## B20 RuGe (P213), +1% uniaxial strain along [110], other dimensions held
DFT (r2SCAN) results
remark: without LO-TO splitting
maximum zone-center phonon frequency (no LO-TO splitting): 297 cm^-1